DFT results

crystal & symmetry & system & lab value & theory & remark & result \\
\hline
C$_6$H$_8$N$_2$Te$_2$ & P2$_1$/c, no. 14 & at 4.5 GPa & - & HSE06+D3(BJ) & - & mean atomic volume 9.9 Å³ per atom \\
BAsH$_5$Br & Cmc2$_1$, no. 36 & - & - & HSE06+D3 & - & mean atomic volume 15.4 Å³ per atom \\
MnFeRhGe & F$\bar{4}$3m, no. 216 & - & - & PBEsol & - & mean atomic volume 12.3 Å³ per atom \\
V$_3$Cr$_2$Al & P4/mmm, no. 123 & - & - & HSE06 & - & mean atomic volume 12.7 Å³ per atom \\
BaAl2HfO6 & R-3 & - & - & r2SCAN & doubtful & hole effective mass (harmonic mean over directions) 2.219 m_0 \\
Cs2LiMnCl6 & Fm-3m & - & - & LDA & doubtful: it includes the strain energy of another functional's geometry & formation energy -1.74 eV atom⁻¹ \\
Cs$_3$NbO$_4$ & Imm2, no. 44 & (001) in-plane biaxial strain of -1.5% & - & PBEsol & - & m$_e$* 0.53 m_0 \\
SnZn$_2$SeS$_2$ & C2/m, no. 12 & - & - & r²SCAN+rVV10 & doubtful: the gap is so narrow that the bands may be inverted & hole effective mass (harmonic mean over directions) 0.571 m_0 \\
chalcopyrite AgInS2 & I-42d & - & band gap = 1.9 eV (chalcopyrite, direct, at unspecified low temperature, electroreflectance) & r2SCAN & - & computed direct gap E$_g$,dir 0.810 eV \\
Au$_2$CdSiSe$_4$ & Pmn2$_1$, no. 31 & - & - & M05 & - & energy at which optical absorption first reaches 10 per micrometre 3.842 eV; 589 nm reflectivity 20.73 %; refractive index at 589 nm 2.672; extinction coefficient at 589 nm 0.000; refractive index at 193 nm 2.314; extinction coefficient at 193 nm 1.919 \\
SnSiO$_4$ & F$\bar{4}$3m, no. 216 & - & - & PBEsol & without LO-TO splitting & highest Γ-point phonon frequency 1080 cm-1 \\
GaSb & Pa$\bar{3}$, no. 205 & - & - & MS1 & - & D(E) averaged from about 0.4 eV below to about 0.4 eV above E$_F$ 0.176 states/eV per atom \\
Pt$_{10}$FeNi & P2/m, no. 10 & - & - & PET-OMat-S (machine-learned potential) & not the ground state; without LO-TO splitting & highest Γ-point phonon frequency 201 cm-1 \\
TaW$_3$S$_7$Te & P3m1, no. 156 & +3% uniaxial deformation along [11$\bar{2}$0], cell otherwise fixed & - & r²SCAN+D3(BJ) & - & D(E) averaged from about 0.4 eV below to about 0.4 eV above E$_F$ 0.197 states/eV per atom; strain-induced change in total energy 11.20 meV per atom; σ$_{uniaxial}$ (tensile > 0) 6.103 GPa \\
MgZn3Se4 & P-43m & - & - & PBEsol & - & m$_e$* 0.11 m_0 \\
Sc$_2$InS & R$\bar{3}$m, no. 166 & +1.5% [1$\bar{1}$00] uniaxial strain & - & MS0 & - & D(E) averaged from about 0.2 eV below to about 0.2 eV above E$_F$ 0.469 states/eV per atom; Fermi-surface average of v$_F$ 4.153 10⁵ m/s \\